Computed values

At the hybrid DFT (HSE06) level, a Ge dangling bond (backed by three O) near the interface of GeO2 on Ge(110) (2.0 Å into the amorphous GeO2 from interface 2, Fermi level at the VBM of Ge, against H2 molecules) (remark: one site in one model; not checked against measurements) shows an E_f from the H-passivated site, q = +1 of 1.19 eV, an E_f from the H-passivated site, q = 0 of 1.16 eV and an E_f from the H-passivated site, q = -1 of 1.74 eV.